Calculated properties

compound, symmetry, experiment, theory, result
YAsO₃, #160, -, r2SCAN meta-GGA, m_e* 0.93 mₑ
Sr₂NCl (strontium nitride chloride), #166, -, r2SCAN meta-GGA, modulus of rigidity (G) 32.9 GPa; Young's modulus E 81.7 GPa; Poisson's ratio ν 0.24; ρ 4.05 g/cm3; bulk modulus under hydrostatic loading 53.0 GPa; A^U 0.20
Zn₂PtCa₂, #15, -, r2SCAN meta-GGA, stiffness coefficient c46 6.6 GPa
HgS (mercury sulfide), #31, "HgS (α, P3121): formation enthalpy = -58 kJ/mol", r2SCAN+rVV10, E_form -0.16 eV/atom